With PBEsol, we obtain for Sc2Mn2CSi2 in I4/mmm a transverse sound velocity v_t of the polycrystalline aggregate of 4.673 km/s and a Debye temperature from elastic wave velocities of 646.7 K.

Calculations on MgTl2SiTe3Se in Cm with r²SCAN yield a transverse sound velocity v_t of the polycrystalline aggregate of 1.405 km/s and a Debye temperature from elastic wave velocities of 147.5 K.

Calculations on Ge3Si4C3 in Cm with PET-MAD-S 1.6 (machine-learned potential) yield a transverse sound velocity v_t of the polycrystalline aggregate of 4.604 km/s and a Debye temperature from elastic wave velocities of 626.5 K.

With r²SCAN, we obtain for Ag6AsPSe8 in Pm a transverse sound velocity v_t of the polycrystalline aggregate of 1.427 km/s and a Debye temperature from elastic wave velocities of 164.2 K.

With r²SCAN, we obtain for CaMgAgGaSe4 in I-4 a transverse sound velocity v_t of the polycrystalline aggregate of 1.589 km/s and a Debye temperature from elastic wave velocities of 177.0 K.

With PET-OMAD-S (machine-learned potential), we obtain for Cd2Hg2Mg5ZnSe10 in Pm a transverse sound velocity v_t of the polycrystalline aggregate of 1.665 km/s and a Debye temperature from elastic wave velocities of 187.0 K.

With PBEsol, we obtain for YAgSe2 in P2/m a transverse sound velocity v_t of the polycrystalline aggregate of 1.849 km/s and a Debye temperature from elastic wave velocities of 210.8 K.

With EAM (force field), we obtain for FeCo4Pd3Pt3Cu in Pm a transverse sound velocity v_t of the polycrystalline aggregate of 2.128 km/s and a Debye temperature from elastic wave velocities of 304.1 K.

Calculations on Fe2PtPdNi2 in P4/mmm with PBEsol yield a transverse sound velocity v_t of the polycrystalline aggregate of 2.745 km/s and a Debye temperature from elastic wave velocities of 395.9 K.

With MACE-MPA-0 (machine-learned potential), we obtain for Y3ScRu6Ni2 in R3m a transverse sound velocity v_t of the polycrystalline aggregate of 2.344 km/s and a Debye temperature from elastic wave velocities of 304.9 K.

With PET-OMAD-S (machine-learned potential), we obtain for Ti4MoWP4 in P4/m a transverse sound velocity v_t of the polycrystalline aggregate of 3.732 km/s and a Debye temperature from elastic wave velocities of 516.2 K.

With MACE-MPA-0 (machine-learned potential), we obtain for Mo2Co3NiSi6 in Pm a transverse sound velocity v_t of the polycrystalline aggregate of 3.369 km/s and a Debye temperature from elastic wave velocities of 469.1 K.

Calculations on AlGaGeO5 in Cmc2_1 with MACE-MPA-0+D3(BJ) (machine-learned potential) yield a transverse sound velocity v_t of the polycrystalline aggregate of 4.143 km/s and a Debye temperature from elastic wave velocities of 630.6 K.

Calculations on Ba4Cd2AsP3 in Cm with PET-OMat-S (machine-learned potential) yield a transverse sound velocity v_t of the polycrystalline aggregate of 1.750 km/s and a Debye temperature from elastic wave velocities of 184.0 K.

With MACE-MPA-0 (machine-learned potential), we obtain for Ba5Se3STe in Imm2 a transverse sound velocity v_t of the polycrystalline aggregate of 2.171 km/s and a Debye temperature from elastic wave velocities of 213.9 K.

Calculations on Cd2Zn6Se5STe2 in Cm with PET-OMat-S (machine-learned potential) yield a transverse sound velocity v_t of the polycrystalline aggregate of 2.067 km/s and a Debye temperature from elastic wave velocities of 231.8 K.

With MACE-MPA-0 (machine-learned potential), we obtain for Ga2AlAsTeS2 in Cm a transverse sound velocity v_t of the polycrystalline aggregate of 2.361 km/s and a Debye temperature from elastic wave velocities of 268.3 K.

With vdW-DF3-opt2, we obtain for SrCa2Te3 in Immm a transverse sound velocity v_t of the polycrystalline aggregate of 2.330 km/s and a Debye temperature from elastic wave velocities of 239.6 K.

With MACE-MPA-0 (machine-learned potential), we obtain for Ta2Ru5Rh in Amm2 a transverse sound velocity v_t of the polycrystalline aggregate of 2.878 km/s and a Debye temperature from elastic wave velocities of 390.8 K.

With MACE-MPA-0 (machine-learned potential), we obtain for Ag2Au6Ga2Sb in Cm a transverse sound velocity v_t of the polycrystalline aggregate of 0.868 km/s and a Debye temperature from elastic wave velocities of 110.8 K.

Calculations on MgHgZn2Se3S in Cm with r²SCAN yield a transverse sound velocity v_t of the polycrystalline aggregate of 1.994 km/s and a Debye temperature from elastic wave velocities of 230.0 K.

Calculations on Fe5Sn in P-3m1 with PBEsol yield a transverse sound velocity v_t of the polycrystalline aggregate of 2.768 km/s and a Debye temperature from elastic wave velocities of 398.6 K.

Calculations on Ba3SrTiCoO8 in Amm2 with PET-OMat-S (machine-learned potential) yield a transverse sound velocity v_t of the polycrystalline aggregate of 3.007 km/s and a Debye temperature from elastic wave velocities of 403.6 K.

With SevenNet-0 (machine-learned potential), we obtain for Ni2Pd3AuZn6 in I4mm (remark: doubtful: it relaxed to a cell whose proportions differ from the given one's by over 8%) a transverse sound velocity v_t of the polycrystalline aggregate of 1.385 km/s and a Debye temperature from elastic wave velocities of 194.4 K.

With PET-OMAD-S (machine-learned potential), we obtain for Sb4In2SeS7Cl2 in P1 a transverse sound velocity v_t of the polycrystalline aggregate of 2.340 km/s and a Debye temperature from elastic wave velocities of 275.6 K.

With PET-OMat-S (machine-learned potential), we obtain for Ta5NbTe8 in Pm a transverse sound velocity v_t of the polycrystalline aggregate of 1.896 km/s and a Debye temperature from elastic wave velocities of 211.0 K.

With PET-MAD-S 1.6 (machine-learned potential), we obtain for Ca2Y4Au4ZnAgIn6 in Imm2 a transverse sound velocity v_t of the polycrystalline aggregate of 1.848 km/s and a Debye temperature from elastic wave velocities of 216.9 K.

Calculations on Mg2CdHgSeTe3 in Pm with r²SCAN yield a transverse sound velocity v_t of the polycrystalline aggregate of 1.630 km/s and a Debye temperature from elastic wave velocities of 170.5 K.

Calculations on TaV7Cr2Mn2 in I4mm with PET-OMat-S (machine-learned potential) yield a transverse sound velocity v_t of the polycrystalline aggregate of 2.723 km/s and a Debye temperature from elastic wave velocities of 388.6 K.

With EAM (force field), we obtain for Co3Cu4Ni in Pm a transverse sound velocity v_t of the polycrystalline aggregate of 2.695 km/s and a Debye temperature from elastic wave velocities of 398.1 K.

With EAM (force field), we obtain for TiMo3W2PtAl in Pm a transverse sound velocity v_t of the polycrystalline aggregate of 2.883 km/s and a Debye temperature from elastic wave velocities of 377.4 K.

With PET-OMat-S (machine-learned potential), we obtain for Fe2Rh8PtAuGa4 in I4/mmm a transverse sound velocity v_t of the polycrystalline aggregate of 2.135 km/s and a Debye temperature from elastic wave velocities of 295.1 K.